Within r²SCAN+rVV10, a surface Mo atom (bonded to 10 Mo, and to N of the adsorbate; 0.1 Å above the adsorbate-free surface's top heavy atom; one of 3 alike) beside intact adsorbed NH on pristine Mo(110) (at a coverage of 0.89/nm²) is found to have a shortest Mo–Mo bond length of 2.68 Å, a longest Mo–Mo bond length of 3.18 Å and a substrate–adsorbate bond distance d(Mo–N) of 2.08 Å.

B on C's site next to Cl on C's site in 4H-SiC [P63mc] (4H polytype, charge +2, on the C site with 4 Si at 1.88 to 1.90 Å and the C site with 4 Si at 1.89 Å, atom: Si with 2 C at 1.83 Å, 1 B at 1.85 Å and 1 Cl at 2.33 Å, 1.8 Å from the defect) was studied in PBEsol ΔSCF on r²SCAN geometries (remark: such values missed their lab check; the frozen core may make Si's shifts 10 to 20% too large), where its Si 2p binding energy shift with respect to the corresponding site in the pristine bulk equals 0.69 eV and its Si 2p BE shift referenced to the mean over Si sites in the pristine host equals 0.67 eV.

Within r²SCAN on HSE06 geometries, Ba on Hf's site next to Ta on Hf's site in monoclinic HfO2 [P21/c] (charge -2, spin 1/2, about C1 symmetry, nucleus: O with 1 Ta at 2.06 Å and 2 Hf at 2.08 to 2.14 Å, 2.06 Å from the atom with the most spin) (remark: in a test radical the isotropic part was over 25% off the all-electron value) is found to have an a_iso(¹⁷O) of -0.58 MHz and a ¹⁷O dipolar hyperfine coupling T (A∥ = a_iso + 2T) of -3.20 MHz.

Ca on Mo's site in 2H-MoTe2 [P63/mmc] was studied in r²SCAN+rVV10 with HSE06 band edges, where its zero-phonon line (ZPL) for hole capture at q = -2 equals 0.86 eV, its reorganisation energy λ for hole capture by a centre of charge -2 equals 0.04 eV and its photoluminescence linewidth at 300 K for recombination of a valence-band hole with the defect in charge state -2 equals 0.11 eV.

The In_Ga–Mg_Ga pair in wurtzite gallium(III) nitride (charge 0, spin 1/2, about C1 symmetry, nucleus: Ga with 4 N at 1.91 to 1.96 Å, 1.91 Å from the atom with the most spin, the 2nd highest in isotropic coupling's size of 3 such) was studied in DD-PBE0 on HSE06 geometries (remark: may not be the lowest state of this charge; the cell is far too small for this state; sensitive to the k-mesh), where its nuclear quadrupole coupling constant (NQCC) of gallium-69 equals -12.3 MHz and its spin-up minus spin-down electron count in the atom's Voronoi cell equals -0.002 electrons.

Within RPBE//r²SCAN+rVV10, the reaction SiHCl2* → SiHCl* + Cl* (decomposition of an adsorbed fragment; the group's Cl moves to a surface Si atom that is three or more bonds from its site, and its Si atom bonds to a surface Si atom that is two bonds from its site) at the two atoms of one dimer (Si-SiHCl2 and Si-H) on otherwise uncovered Si₀.₅Ge₀.₅(001)-2×1, commensurate with the silicon lattice at −2.0% strain (in-plane supercell area 2.36 nm²) (remark: r2SCAN+rVV10 missed its lab check on barriers; a state with two lone dangling bonds may have a lower, spin-polarized form; one random arrangement of the alloy) is found to have a forward reaction barrier, Ea,fwd of 0.77 eV and a reverse activation energy of 1.11 eV.

Within DFT-r2SCAN, an extra Mg atom in amorphous silicon oxycarbide with 9% C and no H (charge +2, mean over cells' lowest sites) (remark: the glass is a bond-switching model) is found to have a Mg Bader charge of 1.79 e and a N↑ − N↓ of 0.0 Bohr magnetons.

Within r²SCAN+rVV10, hafnium-doped wurtzite AlN (6.25% of the cation sites) with 2.08% compensating cation vacancies ((0001) film, εxx = εyy = -2%, single SQS cell (Al₄₄Hf₃N₄₈), lowest unconstrained switching pathway found, 48 f.u. switched) is found to have a transition-state volume per cation of 21.17 Å^3, a c/a at the transition state of 1.680 and a computed bandgap (at the transition state) of 2.98 eV.

In substituting for Hf near the a-HfO₂/a-In₃GaZn₂O₈ interface (distance to interface 2 = 5.6 Å, in a-HfO₂, O coordination number 6) was studied in DFT-HSE06 (remark: one site in one model; this method missed its lab check), where its isotropic O-17 hyperfine coupling constant of the atom with the largest spin density, charge state 0 equals -49.8 MHz.

An In atom (bonded to 5 O at 2.04 to 2.25 Å) in amorphous InGaZnO_x (In/Ga/Zn molar ratio 1/1/4) (sample 6, generated by quenching, no defect introduced) was studied in DFT-r2SCAN (remark: such values missed their lab check, which had only other elements; a learned potential made the glass; the sign means little, as η is near 1), where its QCC C_Q for In-115 equals -268 MHz and its EFG asymmetry parameter η equals 0.97.

The B_Al–C_N pair in wurtzite aluminium nitride (charge +2, spin 1/2, about Cs symmetry, nucleus: Al with 4 N at 1.88 to 1.93 Å, 4.97 Å from the atom with the most spin, mean of 2 alike) was studied in PBEsol on HSE06 geometries (remark: the isotropic part lacks core polarization), where its ²⁷Al Fermi contact coupling A_iso equals 5.42 MHz and its ²⁷Al anisotropic hyperfine constant b (A∥ = a + 2b) equals 0.63 MHz.

Within HSE06 on r²SCAN geometries, an O atom (bonded to 2 In and 1 Ga; 3.97 Å from the defect) at an O vacancy (charge +2; the missing O was bonded to 4 In; nearest metals In at 2.2 Å, In at 2.3 Å, In at 2.3 Å, In at 2.5 Å and In at 3.6 Å) in amorphous In-Ga oxide (In:Ga = 2:1) (remark: such values missed their lab check; a learned potential made the glass) is found to have a ¹⁷O QCC (C_Q) of 4.87 MHz.